Calculated properties

Compound, Space group, Theory, Enthalpy of mixing ΔH_mix from the Fm3̄m end members Li₂Po and Li₂Te [meV per atom]
Li₄PoTe, "P4/mmm, tetragonal", optPBE-vdW, 1.783